rutile WO2, (100) plane strained biaxially by -0.5% by HSEsol+SOC => computed band-gap energy 0.00 eV
BaSn2O3 [C2/c], strained +0.75% in shear between [001] and [010] by GGA-PBEsol => computed band-gap energy 1.12 eV